formula, space group, case, theory, remark, initial-state Ti 2p binding-energy shift from the perfect crystal (one atom 1.5 Å from the defect's centre) [eV], initial-state Ti 2p binding-energy shift from the perfect crystal (one atom 1.6 Å from the defect's centre) [eV], initial-state Ti 2p binding-energy shift from the perfect crystal (one atom 3.1 Å from the defect's centre) [eV], initial-state Ti 2p binding-energy shift from the perfect crystal (one atom 3.2 Å from the defect's centre) [eV]
anatase TiO2, #141, "N_O-F_O complex, defect charge of 0", r2SCAN, "such values missed their lab check, which had only other elements", -0.61, -0.40, -0.39, -0.08